Simulation summary

## LaPdSn (space group Pnma), (001) surface, 11.9 Å film
HSE06 results
density of electronic states g(E) within roughly 0.2 eV on either side of the Fermi level: 0.320 states/eV per atom

## tetragonal scheelite BiVO4 (space group I41/a), Cr substituting for V, 1 in 4
SCAN+rVV10 results
net spin magnetization integrated over the cell: 1 μB
maximum spin magnetic moment on a single atom: 0.945 μB

## ordered Ba₀.₅Sr₀.₅Al₂O₄ (space group P1)
r2SCAN results
K0: 86 GPa

## Y₂ScN₃(112̄0) (space group P3̄m1), 10.0 Å thick layer
HSEsol results
CBM depth below vacuum: 2.01 eV

## ordered ZnS₀.₃₇₅Te₀.₆₂₅ (space group Pm)
HSE06 results
calculated width of the largest electronic gap close to EF: 1.469 eV
calculated energy separation between the highest filled and lowest empty states: 1.469 eV

## Li₂CuAs (space group P3̄m1), Zn_Li center, sublattice concentration 1/36
LDA results
remark: doubtful: it includes the strain energy of another functional's geometry
substitution energy E_sub: 1.71 eV

## InSn (space group I4₁/amd)
rVV10 results
average Fermi velocity: 11.70 10⁵ m/s

## MgSiO₃ post-perovskite, Ir_Mg center, sublattice concentration 1/6
TASK results
net spin magnetization integrated over the cell: 0.999 μB
maximum spin magnetic moment on a single atom: 0.780 μB

## ordered Sb₂Se₀.₅Te₂.₅ (space group P2/m), freestanding sheet, 2-layer
LDA results
CBM depth below vacuum: 4.47 eV

## MoPtNi2 (space group Pnma), neutral Ni vacancy (site 1 of 2), 32-atom cell, from the pure elements
PBEsol results
defect formation energy: 1.69 eV

## Nb₅In(110) (space group P4/mmm), 9.6 Å thick layer
PBEsol results
workfunction: 4.65 eV

## Nb₃AgHg (space group Fmm2)
PET-MAD-S 1.6 (machine-learned potential) results
K0: 128 GPa

## TiO₂-II, Pb_Ti center, sublattice concentration 1/8
PBEsol+DMFT results
maximum long-time d-shell magnetic moment in the paramagnetic phase: 0.046 μB
largest instantaneous d-shell magnetic moment: 1.162 μB

## Pt₃Si (space group I4/mcm)
MS-B86bl results
density of electronic states g(E) within roughly 0.4 eV on either side of the Fermi level: 0.395 states/eV per atom

## Ti₂C (space group I4₁/amd), N_C center, sublattice concentration 1/8
PBEsol results
density of electronic states g(E) within roughly 0.4 eV on either side of the Fermi level: 0.534 states/eV per atom

## In₂GaAsSb₂(100) (space group I4̄m2), 6.6 Å thick layer
HSE06 results
calculated Eg (direct): 1.014 eV